crystal; symmetry; theory; result
Fe2Ni5Al; P4/mmm; r²SCAN; "crystallographic density D_x 8.09 g/cm^3; formation energy ΔE_cp relative to the most competing phases 23 meV/atom; crystal binding energy relative to isolated atoms 4.75 eV atom⁻¹; total DOS at the Fermi energy 0.59 per eV per atom"
triclinic Fe8O9; P1, No. 1; r2SCAN+U; "crystallographic density D_x 5.44 g/cm^3; formation energy ΔE_cp relative to the most competing phases 60 meV/atom"